Simulation summary

Rb3CuF7 in P4/mbm, No. 127 by DFT (r2SCAN) -> Cu 3d PDOS at E_F (states/eV/Cu atom) 1.19, F 2p PDOS at E_F (states/eV/F atom) 0.73
Ba2PdAu3 in Pmm2, No. 25 by DFT (r2SCAN) -> DOS(E_F) (with SOC) 0.34 per eV per atom
Ni8Ge2As in Immm, No. 71 by DFT (r2SCAN) -> V/N 11.6 Å^3/atom
TiCo6Ge6 in P6/mmm, No. 191 by DFT (r2SCAN) -> incompressibility 191 GPa
Ca5Ga2Al in I4/mcm, No. 140 by DFT (r2SCAN) -> Ga 4s orbital occupancy per atom 1.5, occupied Ga 4s band center relative to the Fermi level -5.92 eV, Ga 4p orbital occupancy per atom 3.2, occupied Ga 4p band center relative to the Fermi level -1.38 eV, Al 3p orbital occupancy per atom 3.6, occupied Al 3p band center relative to the Fermi level -0.91 eV
Ag2CdSnSe2S2 in Fmm2, No. 42 by GW (G0W0 from r2SCAN) -> quasiparticle residue at the top of the valence band 0.70, renormalisation factor Z at the conduction-band minimum 0.72
K4NpO2(SO4)2Cl in P2/c, No. 13 by r2SCAN+U -> closest S–O contact distance 1.46 Å, closest Np–O contact distance 1.83 Å, closest K–O contact distance 2.68 Å, closest K–Cl contact distance 3.13 Å
Zn2I3Br in Pmm2, No. 25 by r2SCAN+rVV10 -> conduction-band effective mass along b 0.27 m_e, electron effective mass along a 0.27 m_e, electron effective mass along c 0.32 m_e